Calculations on Rh2HfSc2 in P-3m1 with DFT-LDA yield a DOS within ~0.2 eV of E_F of 0.685 states/eV per atom. Calculations on In2AuAg in Fm-3m with LDA+SOC yield a DOS within ~0.2 eV of E_F of 0.406 states/eV per atom. With r²SCAN, we obtain for Cr3MnW2 in Amm2 a DOS within ~0.2 eV of E_F of 0.821 states/eV per atom. With DFT-LDA, we obtain for AlRhPd2 in P4/mmm a DOS within ~0.2 eV of E_F of 0.942 states/eV per atom and a Fermi-surface average of v_F of 3.763 10⁵ m/s. Calculations on NiSn in P63/mmc (-1.5% uniaxial strain along [0001]) with r2SCAN+SOC yield a DOS within ~0.2 eV of E_F of 0.485 states/eV per atom and a Fermi-surface average of v_F of 7.561 10⁵ m/s. With DFT-LDA, we obtain for Zr4CN3 in R-3m (at 9 GPa) a DOS within ~0.2 eV of E_F of 0.281 states/eV per atom. Calculations on In5PtZr in P4/mmm with mBEEF yield a DOS within ~0.2 eV of E_F of 0.405 states/eV per atom. Calculations on IrZr2 in I4/mmm with AM05 yield a DOS within ~0.2 eV of E_F of 0.696 states/eV per atom and a Fermi-surface average of v_F of 4.066 10⁵ m/s. Calculations on ZrSn2S3Te3 in P3m1 with optB86b-vdW yield a DOS within ~0.2 eV of E_F of 0.354 states/eV per atom. Calculations on Al3PtWTi in Amm2 (-3% axial strain in the [010] direction) with r²SCAN yield a DOS within ~0.2 eV of E_F of 0.277 states/eV per atom, an E_strained − E_unstrained of 6.224 meV/atom and a uniaxial stress (tension positive) of -4.426 GPa. With WC, we obtain for CuSrO2 in Cmcm (-2% biaxial strain parallel to (010)) (remark: doubtful: a missing or small moment may come from starting with too little spin, or none) a DOS within ~0.2 eV of E_F of 0.174 states/eV per atom. Calculations on Sc3GeS2 in P-3m1 with WC yield a DOS within ~0.2 eV of E_F of 0.401 states/eV per atom. With WC+SOC, we obtain for Y3Sb2Se in P-3m1 a DOS within ~0.2 eV of E_F of 0.312 states/eV per atom. With r2SCAN+D3(BJ)-ATM, we obtain for Ag4RuTi3 in P4/mmm a DOS within ~0.2 eV of E_F of 0.659 states/eV per atom, a spin polarisation in the vicinity of the Fermi level of 9.45 % and a largest local spin magnetic moment μ_spin of 0.868 μ_B. Calculations on CuRu in P4mm with r²SCAN yield a DOS within ~0.2 eV of E_F of 0.911 states/eV per atom, an intraband plasma frequency ω_p (isotropic average) of 5.452 eV, an in-plane Drude plasma frequency of 6.322 eV, a c-axis Drude plasma frequency of 3.043 eV, a mean ρ_0 × λ over crystal directions of 6.936 10⁻¹⁶ Ω m² and a ρλ figure of merit for basal-plane transport of 5.231 10⁻¹⁶ Ω m². With DFT-LDA, we obtain for Ni2V3 in I4/mmm (-1% axial strain in the [001] direction) a DOS within ~0.2 eV of E_F of 0.954 states/eV per atom.